{"compound": "clean Ir(111) surface", "system": "reaction Ru(tmm)(CO)3 → C7H5O3Ru* + H* (by C-H scission; Ru(tmm)(CO)3 = tricarbonyl(trimethylenemethane)ruthenium) at a full inhibitor layer of (dimethylamino)trimethylsilane (bound by SiMe3(NMe2) → SiC5H14N* + ½ H2; 1.9 per nm²), surface cell area 1.59 nm²", "method": "r²SCAN+rVV10", "remark": "the inhibitors move aside, over an unknown barrier", "Bader partial charge on the reacting Ir atom in the transition-state structure [e]": 0.04, "Bader partial charge on the reacting C atom in the transition-state structure [e]": -0.23, "Bader partial charge on the reacting H atom in the transition-state structure [e]": 0.02}